r²SCAN gives Si on Hf's site near the interface of monoclinic HfO2(001) on amorphous SiO2 (depth 3.9 Å into m-HfO2 measured from interface 1, 7 O neighbours) (remark: one site in one model; a metastable level in HSE06; includes a wider rearrangement of the stack; involves a charge at which the stack's own anions bond to each other; the same calculation in HSE06 missed its lab check) a transition level above valence band of monoclinic HfO2 (+2/+1) of 0.77 eV.